Computed values

HSE06 gives Nb_Ta in tantalum boride TaB (Cmcm, no. 63) (12.5% Nb) a density of states within about 0.4 eV of the Fermi level of 0.176 states/eV per atom.
HISS predicts that Li substituting for Ag in Pt6AgIn (P4/mmm) (1 in 4) has a density of states within about 0.4 eV of the Fermi level of 0.606 states/eV per atom.
r²SCAN gives Al_Zn in calcium zinc oxide Ca3ZnO (R-3m, no. 166) (1 in 7) a density of states within about 0.4 eV of the Fermi level of 0.534 states/eV per atom.
r²SCAN+D3(BJ)-ATM predicts that Ga substituting for Zn (site 1 of 2) in HfAu5Zn4 (P4/mmm) (1 in 16) has a density of states within about 0.4 eV of the Fermi level of 0.360 states/eV per atom.